{"compound": "trigonal GaBP₂", "space_group": "P3m1, No. 156", "method": "PBE+D3(BJ)", "calculated band gap Eg [eV]": 0.23}
{"compound": "orthorhombic In₄AlPAs₄", "space_group": "Imm2, No. 44", "method": "r²SCANh", "calculated band gap Eg [eV]": 1.03}
{"compound": "PbSnSeS", "system": "two-dimensional structure", "method": "HSE06@PBE", "calculated band gap Eg [eV]": 1.65}
{"compound": "B6N3As2P", "space_group": "P31m", "method": "GFN1-xTB (tight binding)", "calculated band gap Eg [eV]": 0.30}